TaNbP2 in Pc
functional: DFT (r2SCAN)
remark: doubtful: it includes the strain energy of another functional's geometry
mixing enthalpy with respect to I41md NbP and I41md TaP: -1.428 meV/atom